Within r²SCAN+rVV10, B_Al at the 180° (10-10) domain wall in wurtzite AlN (zigzag inversion domain boundary IDB*, +2% biaxial strain in the basal plane, charge state 0, one defect per 93 Å² of wall area) is found to have a minimum B bond length at the lowest-energy domain-wall site of 1.63 Å, a Bader charge of B at its most stable site at the domain wall of 2.16 e, a smallest B bond length, lower-energy domain of 1.63 Å and a Q_B(B), lower-energy domain of 2.15 e.